{"formula": "Os2Ir3Pd2", "sg": "R-3m", "case": "(0001) surface", "xc": "DFT (r2SCAN)", "electron work function [eV]": 4.80}
{"formula": "orthorhombic CoNi₃", "sg": "Cmmm", "xc": "DFT (r2SCAN)", "ΔE_f [eV/atom]": 0.01}
{"formula": "rhombohedral Li₂BiSbSe₄", "sg": "R3̄m", "xc": "r2SCAN+rVV10", "magnetic moment per atom [Bohr magnetons per atom]": 0.00}
{"formula": "orthorhombic LiCuO₂(0 1 0) slab", "sg": "Pmmn", "xc": "r2SCAN+U+rVV10", "surface formation energy [J/m²]": 0.29}
{"formula": "hexagonal HgZn₆O₇", "sg": "P6₃", "xc": "hybrid DFT (HSE06)", "calculated minimum direct band gap [eV]": 1.71, "density [g cm⁻³]": 6.64, "signed distance to the hull of all other phases (positive above) [meV per atom]": 35}
{"formula": "orthorhombic uranyl chloride(1 0 1) slab", "sg": "Pnma", "xc": "r2SCAN+rVV10", "semilocal IP [eV]": 8.14, "CBM depth below vacuum (semi-local functional) [eV]": 5.99}
{"formula": "monoclinic KCuU₂V₂O₁₂", "sg": "P2₁/c", "xc": "DFT (r2SCAN)", "B_0 [GPa]": 38}
{"formula": "IrIn31Sb32", "sg": "Cm", "xc": "r2SCAN+rVV10", "mean atomic volume [Å³/atom]": 34.2}
{"formula": "W3Ni12Ge", "sg": "P4/mmm", "xc": "DFT (r2SCAN)", "B_0 [GPa]": 256}
{"formula": "tetragonal MnCoNiGa", "sg": "P4₂/mmc", "xc": "DFT (r2SCAN)", "B_0 [GPa]": 180}
{"formula": "trigonal SiAs₄Te₇", "sg": "P3̄m1", "xc": "hybrid DFT (HSE06)", "calculated minimum direct band gap [eV]": 0.38, "calculated band gap including spin-orbit coupling [eV]": 0.17}
{"formula": "orthorhombic SiO(SO₄)", "sg": "P2₁2₁2₁", "xc": "DFT (r2SCAN)", "mean atomic volume [Å³/atom]": 10.7}
{"formula": "Li2GaAl3O4N2", "sg": "Pmc21", "xc": "G0W0 from r2SCAN", "calculated minimum direct gap minus fundamental gap from G0W0, excluding exciton binding [eV]": 0.00}
{"formula": "Gd2BeSiO6", "sg": "R-3", "xc": "DFT (r2SCAN)", "ΔE_f [eV/atom]": -3.25}
{"formula": "rhombohedral Sr₄Ga₆O₁₂(O₂)", "sg": "R3m", "case": "(112̄0) face", "xc": "DFT (r2SCAN)", "surface formation energy [J/m²]": 1.03}
{"formula": "Sr3AsI3", "sg": "I4132", "case": "Rb on Sr's site", "xc": "r2SCAN, against HSE06's band edges", "acceptor level above the VBM [eV]": 0.98, "deepest defect level measured from the nearest band edge [eV]": 0.98, "acceptor PL peak energy [eV]": 1.27, "classical capture barrier [eV]": 1.02}
{"formula": "orthorhombic SnGeO₄", "sg": "Cmmm", "xc": "B3LYP", "calculated energy gap [eV]": 2.93}
{"formula": "Ba2Sr4Cd3Mo3O18", "sg": "P-3", "xc": "r2SCAN+rVV10", "energy of the next band above the CBM at the same k-point, relative to the CBM [eV]": 0.10, "minimum VB1–VB2 splitting over states near the VBM [eV]": 0.01, "m_h* along the lightest direction [m_0]": 1.31, "hole effective mass in the heaviest direction [m_0]": 1.37, "energy separation between the VBM and the opposite-spin valence band edge [eV]": 0.00, "VB1–VB2 splitting at the VBM [eV]": 0.06}
{"formula": "tetragonal Ti₂RuCu₂(1 0 5) slab", "sg": "I4/mmm", "xc": "DFT (r2SCAN)", "surface formation energy [J/m²]": 2.25}
{"formula": "cubic ScCo₂Sb(2 2 1) slab", "sg": "Fm3̄m", "xc": "DFT (r2SCAN)", "electron work function [eV]": 3.38}
{"formula": "rhombohedral Mo₂B₉P₁₃(0001) slab", "sg": "R3m", "xc": "DFT (r2SCAN)", "remark": "may be polar", "surface formation energy [J/m²]": 1.82}
{"formula": "CsRbPdGe2", "sg": "Pmma", "xc": "r2SCAN+rVV10", "calculated energy gap [eV]": 0.00}
{"formula": "rhombohedral KPa₂ScP₄", "sg": "R3̄m", "xc": "DFT (r2SCAN)", "mean atomic volume [Å³/atom]": 23.9}
{"formula": "tetragonal La₂MgNi₂", "sg": "P4/mbm", "xc": "DFT (r2SCAN)", "B_0 [GPa]": 57}
{"formula": "ScZr2Au2", "sg": "I4/mmm", "xc": "DFT (r2SCAN)", "ΔE_f [eV/atom]": -0.60}
{"formula": "orthorhombic zinc diphosphide", "sg": "Pna2₁", "xc": "r2SCAN+rVV10", "ΔE_f [eV/atom]": -0.31, "measured": "ZnP2 (phase not stated): formation enthalpy = -24.3 kcal/mol, or -0.351 eV/atom (298 K)"}
{"formula": "monoclinic CrSb₂O₆", "sg": "C2/c", "xc": "r2SCAN+U", "mean atomic volume [Å³/atom]": 11.4}
{"formula": "Cs2Li2CoO4", "sg": "P-1", "xc": "r2SCAN+U", "mean atomic volume [Å³/atom]": 16.6}
{"formula": "monoclinic Ag₃TaO₄", "sg": "C2/c", "xc": "DFT (r2SCAN)", "B_0 [GPa]": 89}
{"formula": "triclinic Ca₅Zn₃Ge₄O₁₆(1 1 2) slab", "sg": "P1̄", "xc": "DFT (r2SCAN)", "IP [eV]": 6.24}
{"formula": "cubic Bi₃InO₆", "sg": "Ia3̄", "xc": "DFT (r2SCAN)", "mean atomic volume [Å³/atom]": 16.3}
{"formula": "rhombohedral LiNb₂O₄H", "sg": "R3̄m", "xc": "DFT (r2SCAN)", "ΔE_f [eV/atom]": -2.33}